Computed values

According to GGA-PBE, HfTa4NbN6 (Cm, #8) (remark: doubtful: the cell and its end members may not have kept one structure) has an alloy formation enthalpy from the C2/m parent compounds HfNb5N6 and HfTa5N6 of -9.652 meV/atom.